Compound & Symmetry & Case & Method & Remark & Result \\
\hline
cubic MgRh2Si (1 1 0) & Fm-3m & 6.3 Å thick layer & r²SCAN & - & γ_surf 1.52 J m⁻² \\
triclinic Cd6Hg12Zn3Te19I2 & P1 & distant pair & r²SCAN & - & computed gap between the highest occupied and lowest unoccupied levels 0.000 eV \\
FeCo4Ga3 & P4/mmm & - & PBEsol & doubtful & spin polarization near the Fermi level -10.48 % \\
monoclinic BaZrSiO5 & C2/c & substitutional Lu on the Ba site (LuBa), 1 of 4 replaced & PBEsol & - & total magnetic moment per cell 1 μ_B; maximum site-projected spin moment 0.163 μ_B \\
tetragonal IrIn3 & P42/mnm & substitutional Hg on the In site (HgIn) (2-fold site), 1 of 24 replaced & HSE06 & - & substitution energy -0.02 eV \\
monoclinic Hf2ZrTiSe8 & P2 & two-dimensional structure, 2-layer slab & rev-vdW-DF2 & - & IP 5.54 eV \\
Ta7Cr6 & - & (10-11) surface slab, thickness ≈ 8 Å & MS1 & - & computed Eg 0.00 eV \\
X1-lutetium oxyorthosilicate & - & substitutional Se on the O site (SeO) (site 2 of 5), 1 of 20 replaced & SevenNet-l3i5 (machine-learned potential) & - & substitution energy 4.85 eV \\